{"compound": "La2Pd11Ga3Th4O10", "space_group": "Cmcm", "method": "r2SCAN meta-GGA", "volume per atom [Å³/atom]": 15.7}